With WC, we obtain for IrTi2V (Fm-3m, #225) a N(E) within ~0.4 eV of EF of 1.062 states/eV per atom, a spin polarisation in the vicinity of the Fermi level of -34.53 %, a maximum atom-resolved spin moment of 1.127 μB, a magnetocrystalline anisotropy energy E_MCA (positive favors an easy axis) of 0.000 meV atom⁻¹, a magnetocrystalline anisotropy energy density (positive for an easy axis) of 0.000 MJ/m³ and an orbital moment of the most magnetic element of 0.005 μB. Calculations on the point defect Ge_Si in CoFeSi (Pnma, #62) (1 in 8) with DFT (r2SCAN) yield a N(E) within ~0.4 eV of EF of 0.703 states/eV per atom, a spin polarisation in the vicinity of the Fermi level of -47.56 %, a net spin magnetisation per cell of 23.26 μB and a maximum atom-resolved spin moment of 2.528 μB.